PBEsol gives neutral V(Te) (site 1 of 4) in Cd4SeTe4Zn in Cm (30-atom cell) an average outward breathing displacement of the defect's nearest neighbours of -0.404 Å and a maximum host-atom displacement Δr_max of 0.864 Å.

r2SCAN gives a neutral P vacancy (site 2 of 2) in InAl5P2As4 in P3m1 (48-atom cell) an average outward breathing displacement of the defect's nearest neighbours of -0.124 Å and a maximum host-atom displacement Δr_max of 0.507 Å.

r2SCAN gives neutral V(Mo) (14-fold site) in ZrTa5Mo6 intermetallic in C2/m (24-atom cell) (remark: doubtful: the result may have an error that comes from the set-up or the analysis) an average outward breathing displacement of the defect's nearest neighbours of -0.015 Å.

r2SCAN predicts that a neutral Na-on-Bi antisite in NaSc2BiO6 in R3 (40-atom cell) has an average outward breathing displacement of the defect's nearest neighbours of 0.185 Å and a maximum host-atom displacement Δr_max of 0.272 Å.